DFT results

beta-Ga₂O₃, W atom occupying a Ga lattice site, q = +2, S = 1/2, 6-fold coordinated Ga site with a mean O–Ga distance of 2.00 Å, approximate Cs symmetry by PBEsol on HSE06 geometries → combined contribution of all gallium atoms to the net spin magnetisation 0.07 electrons, combined contribution of all oxygen atoms to the net spin magnetisation 0.23 electrons, combined contribution of all tungsten atoms to the net spin magnetisation 0.70 electrons
InGaZnO4 (space group P2/m), interstitial H next to interstitial O, Ga and Zn ordered in rows, charge 0, spin 1/2, about C1 symmetry by PBEsol on HSE06 geometries (remark: this charge is never the stable one) → combined contribution of all gallium atoms to the net spin magnetisation 0.00 electrons, combined contribution of all hydrogen atoms to the net spin magnetisation 0.01 electrons, combined contribution of all indium atoms to the net spin magnetisation 0.00 electrons, combined contribution of all oxygen atoms to the net spin magnetisation 0.95 electrons, combined contribution of all zinc atoms to the net spin magnetisation 0.04 electrons
wurtzite GaN, vacancy–H defect pair (V_Ga–Hᵢ), -1 charge state, S = 1/2, symmetry close to C1 by HSE06 → combined contribution of all gallium atoms to the net spin magnetisation -0.01 electrons, combined contribution of all hydrogen atoms to the net spin magnetisation 0.01 electrons, combined contribution of all nitrogen atoms to the net spin magnetisation 1.01 electrons